DFT results

Compound & Space group & Functional & Bulk modulus B [GPa] \\
\hline
CdRhScZn3 & R3m, no. 160 & PET-OMAD-S (machine-learned potential) & 125 \\
Ge2MoSi4Ti2 & C222, no. 21 & DFT-PBEsol & 165 \\